Pd14SnTe [P4/mmm] by r2SCAN => reflectivity (450 nm) 59 %, reflectivity (550 nm) 61 %, reflectivity (633 nm) 64 %, reflectivity (650 nm) 64 %
monoclinic AlCaLiN<sub>2</sub> [P2<sub>1</sub>/c] by r2SCAN => electron effective mass at 2° from the normal to the ab plane 0.45 mₑ, electron effective mass along b 0.67 mₑ, effective electron mass at 2° to the a direction 2.5 mₑ